* trigonal rubidium gallium zirconium bromide (RbGaZrBr6) in P-31c, No. 163: r2SCAN+rVV10 basal-plane hole effective mass 8.2 mₑ, hole effective mass along [001] 32 mₑ
* monoclinic bismuth telluride (BiTe2) in C2/m, No. 12: r2SCAN+rVV10 hole effective mass along the b axis 0.11 mₑ, hole effective mass at 4° from the a axis 0.20 mₑ, hole mass 4° off the ab-plane normal 1.1 mₑ